Cd2ZnSSe2 (Cmc21), -1.2% uniaxial strain along [100] by vdW-DF-cx → effective mass of electrons 0.10 m0
RbTlCu2H4 (F-43m), in the unit cell of RbKCu2H4 by HSE06 hybrid DFT → computed minimum direct band gap 2.383 eV
CdHgSn2S4 (I-42m) by SOGGA (remark: doubtful: it includes the strain energy of another functional's geometry) → formation enthalpy -0.19 eV atom⁻¹
In2B4PSb5 (P3m1), -0.75% biaxial strain in the (0001) plane by r2SCAN+rVV10 → lattice strain perpendicular to the (0001) planes 2.217 %
Mg3Zn4S5Se2 (R3m) by DFT (PBEsol) → computed VBM–CBM gap 1.74 eV
LiNaTa2Se6 (Amm2) by DFT (PBEsol) → formation enthalpy -0.61 eV atom⁻¹
SbTeSe4 (P2/m) by HSE06+D3(BJ) → mean density of states in a window of roughly ±0.4 eV centred on EF 0.301 states/eV per atom
Ge4SeTe3 (Pmc2_1) by rev-vdW-DF2 → formation enthalpy -0.13 eV atom⁻¹
Lu2Cu2S5 (P4_2/m), in the unit cell of La2Cu2S5 by DFT (PBEsol) → mean density of states in a window of roughly ±0.4 eV centred on EF 0.320 states/eV per atom
CsCu2P (I4_1/amd) by r2SCAN meta-GGA → average volume per atom 30.0 Å3/atom
KHg4Bi3 (P4/mmm), -1.5% (001) biaxial strain by r2SCAN meta-GGA → lattice parameter a 5.653 angstrom, lattice parameter c 8.118 angstrom, crystallographic density Dx 9.397 g/cm3, mean NN distance 3.129 angstrom, shortest Hg–X distance (X in the first shell) 3.004 angstrom, longest Hg–X distance (X = first-shell neighbor) 3.215 angstrom
LaFeSnN (P4/nmm), FM ordering by DFT (PBEsol) → formation enthalpy -0.60 eV atom⁻¹
SnSTe (F-43m) by DFT (PBEsol) → average volume per atom 27.9 Å3/atom
Cs2LiYI6 (Fm-3m), +1% uniaxial strain parallel to [110] by r2SCAN meta-GGA (remark: doubtful) → effective mass of electrons 1.01 m0
Y4SeO2 (R-3m), -0.5% biaxial strain in the (11-20) plane by r2SCAN meta-GGA → average volume per atom 19.5 Å3/atom
Ba3As2S8 (P-3m1) by r2SCAN meta-GGA → median photon energy of the optical transitions 6.506 eV
Co3Pt2Ni (P3m1) by optB86b-vdW → mean density of states in a window of roughly ±0.2 eV centred on EF 1.070 states/eV per atom, spin polarization around the Fermi energy -66.32 %, max. atomic spin moment ms 1.876 μ_B
NaInSnTe4 (I-4) by DFT (PBEsol) → computed VBM–CBM gap 1.01 eV
PtPdSi2 (Fm-3m) by DFT (PBEsol) → formation enthalpy -0.36 eV atom⁻¹
Sc2OS2 (P4/nmm) by r2SCAN+D3(BJ) → crystallographic density Dx 3.322 g/cm3, mean NN distance 2.285 angstrom, lattice parameter a 3.614 angstrom, lattice parameter c 13.02 angstrom, average distance from the Sc site to the atoms in its nearest-neighbour shell 2.336 angstrom
Zr3GeO8 (I-42m), -0.8% uniaxial strain along [001] by r2SCAN meta-GGA → computed VBM–CBM gap 4.55 eV
HfTaS2Te2 (P3m1) by rVV10 → average volume per atom 25.2 Å3/atom
Ti2ZrCo3 (P4/mmm), in the unit cell of Hf2ZrCo3 by N12 (remark: doubtful) → magnetic moment per atom 0.34 μB/atom
Al3B4N7 (R3m) by r2SCAN meta-GGA → effective mass of electrons 0.42 m0